Simulation summary

With DFT (PBEsol), we obtain for monoclinic (P21/c) Hf0.5Zr0.5O2 with Y on 6.25% of the cation sites and compensating vacancies on 1.56% of the O sites (clamped to the polar phase's (111) plane at +2% biaxial strain, in its own lowest orientation, one quasi-random Hf15Zr15Y2O63 cell) (remark: not checked against measurements) a shortest edge of the pseudocubic cell of 4.973 Å, a middle edge of the pseudocubic cell of 5.129 Å and a longest edge of the pseudocubic cell of 5.323 Å.
Calculations on antipolar orthorhombic (Pbca) Hf0.5Zr0.5O2 with Ge on 6.25% of the cation sites (clamped to the polar phase's (001) plane at -3% biaxial strain, in its own lowest orientation, one quasi-random Hf15Zr15Ge2O64 cell) with DFT-LDA (remark: not checked against measurements) yield a shortest edge of the pseudocubic cell of 4.827 Å, a middle edge of the pseudocubic cell of 5.058 Å and a longest edge of the pseudocubic cell of 5.203 Å.
With r2SCAN+rVV10, we obtain for polar orthorhombic (Pca21) Hf0.5Zr0.5O2 with La on 6.25% of the cation sites and compensating vacancies on 1.56% of the O sites (clamped to the polar phase's (001) plane at -2% biaxial strain, in its own lowest orientation, one quasi-random Hf15Zr15La2O63 cell) (remark: not checked against measurements) a shortest edge of the pseudocubic cell of 4.965 Å, a middle edge of the pseudocubic cell of 5.176 Å and a longest edge of the pseudocubic cell of 5.302 Å.
With r2SCAN+rVV10, we obtain for antipolar orthorhombic (Pbca) ZrO2 with uncompensated vacancies on 6.25% of the O sites (stress-free, Zr32O60 cell) (remark: not checked against measurements) a shortest edge of the pseudocubic cell of 5.037 Å, a middle edge of the pseudocubic cell of 5.040 Å and a longest edge of the pseudocubic cell of 5.261 Å.